DFT results

compound & space group & case & theory & remark & result \\
\hline
orthorhombic Sc3InN4 & Pmmn & - & r2SCAN & - & lattice constant a 3.217 Å; cell length b 4.538 Å; unit-cell parameter c 12.81 Å; D_calc 5.427 g/cm³; mean nearest-neighbour (NN) spacing 2.244 Å; minimum distance between any two atoms 2.214 Å \\
Au2Zn3 & P-3m1 & Ni substituting for Au, 1 in 18 & LDA & - & near-Fermi-level density of states (DOS, window half-width ≈ 0.4 eV) 0.346 states/eV per atom \\
orthorhombic SrMg4Ga2 & Cmmm & (100) facet, film 6.8 angstroms in thickness & HSE06 & - & work function φ 3.51 eV \\
rhombohedral Nb4W3 & R-3m & (0001) facet, film 19.4 angstroms in thickness & r2SCAN & doubtful & near-Fermi-level density of states (DOS, window half-width ≈ 0.2 eV) 0.686 states/eV per atom \\
KLi2As & Pmmn & - & LDA & - & cell volume per atom 21.6 Å³/atom \\
trigonal Ti2Mo5CrN8 & P3m1 & - & PBEsol & - & enthalpy of formation -0.85 eV/atom \\
ZrW2MoN2 & P4mm & B substituting for N (next to 1 Mo and 5 W), 25% B & r2SCAN & - & near-Fermi-level density of states (DOS, window half-width ≈ 0.4 eV) 0.592 states/eV per atom \\
hexagonal perovskite BaNiO3 & - & - & DD-PBE0 & - & calculated largest spacing between adjacent energy levels near the Fermi level 3.249 eV; calculated energy gap between occupied and unoccupied states 3.249 eV \\
tetragonal HfCoAl2 & P4/mmm & Ti_Hf, site fraction 1/8 & r2SCAN+rVV10 & - & near-Fermi-level density of states (DOS, window half-width ≈ 0.4 eV) 0.492 states/eV per atom; spin polarization near E_F -12.47 %; largest atomic spin magnetic moment 0.846 Bohr magnetons \\
In2MnZr2S6 & C2/m & (010) surface, 5.4 Å film & HISS & not the ground state; doubtful & IP 5.49 eV \\
HfZr2PtAuNiAl3 & Imm2 & - & PBEsol & - & near-Fermi-level density of states (DOS, window half-width ≈ 0.4 eV) 0.546 states/eV per atom; excess enthalpy over a mechanical mixture of Amm2 HfZr2Pt2NiAl3 and Amm2 HfZr2Au2NiAl3 6.013 meV atom⁻¹ \\
orthorhombic Fr3KBr3Cl & Amm2 & - & HSE06 & - & calculated E_gap 4.99 eV \\
hexagonal Hf6RuAl2 & P-62m & Vac_Hf^{0} (13-fold site), 27-atom supercell, elemental reference states & vdW-DF3-opt2 & doubtful: it includes the strain energy of another functional's geometry & ΔE_f 2.99 eV \\
ScHf2TaC4 & P2/m & neutral Hf vacancy (site 1 of 2), 32-atom cell, from the pure elements & SevenNet-0 (machine-learned potential) & - & ΔE_f 7.57 eV \\
Y3Sb2Se & P-3m1 & - & PBEsol & - & bulk modulus K 71 GPa \\
rhombohedral Sc2AsS & R-3m & Mo_Sc, site fraction 1/14 & HSE06 & - & energy of substitution 3.82 eV \\